Simulation summary

HSE06-D3(BJ)//r2SCAN+rVV10 gives the reaction Al(OH)2* + F* + H2O(g) → Al(OH)3* + HF(g) at the added Al atom (originally bonded to 5 F) on α-AlF₃(011̄2) plus one AlF₃ unit (1.92 nm² cell) (remark: not checked against measurements; a state is an ion pair, not a neutral adsorbed molecule) a reaction energy of the ligand's uptake of 0.07 eV.

RPBE//r2SCAN+rVV10 gives the reaction ZrI3* + F* + HI(g) → ZrI4* + HF(g) at a top Zr atom (originally bonded to 6 F) on β-ZrF₄(1̄11) slab (1.80 nm² cell) (remark: not checked against measurements) a reaction energy of the ligand's uptake of 0.89 eV.